Simulation summary

1. Ni₁₀Si₂SeS₃ [Amm2]: SG4 calculated bandgap energy 0.00 eV
2. AuCuIn [I4mm], (1 1 0) surface plane, slab thickness = 9.6 Å: LDA (remark: doubtful: it includes the strain energy of another functional's geometry) specific surface energy 0.82 J/m²
3. TlSbSe₂ [P1], sulfur on the selenium site (SSe) (site 1 of 8), 1/16 substitution: PET-OMat-S (machine-learned potential) substitution energy 0.00 eV
4. YTiNbIr2 [I-4m2], (100) surface, 6.5 Å film: HSE06 vacuum work function 4.13 eV
5. Co₅Pd [P3̄m1]: r2SCAN DOS near EF (about ±0.4 eV) 0.821 states/eV per atom, electron spin polarization in an energy window around EF -66.39 %, largest local magnetic moment (spin contribution) 1.947 μ_B
6. ZrNbGe2Sb2 [P4mm], neutral Zr vacancy, 24-atom cell, from the pure elements: optB88-vdW (remark: doubtful: it includes the strain energy of another functional's geometry) formation enthalpy 3.22 eV
7. Ni6Ge2Si [P-62m], (10-10) surface, 11.1 Å film: LDA DOS near EF (about ±0.2 eV) 0.559 states/eV per atom
8. MgLa2MnO6 [R-3], Ca substituting for Mg, 1 in 4: PBEsol substitution energy 0.45 eV
9. Pt₃Pd₇ [C2/m], (1 0 0) surface plane, slab thickness = 6.9 Å: HSE06 calculated bandgap energy 0.00 eV
10. Ba₂NiF₆ [P3̄m1], (0001) surface plane, slab thickness = 9.0 Å: PBEsol+DMFT max. long-lived d moment (PM state) 1.926 μ_B, instantaneous d-shell moment (maximum over sites) 1.945 μ_B
11. LaBiO2Te [I4mm], (100) surface, 4.0 Å film: HSE06 calculated minimum direct band gap 2.276 eV
12. LiNbO3-type MgTiO3 [R3c], In substituting for Mg, 1 in 8: r2SCAN a 5.103 angstrom, length of lattice vector c 13.78 angstrom, average nearest-neighbor distance at the 6-coordinate dopant site 2.165 angstrom, volumetric strain based on volume per atom 1.755 %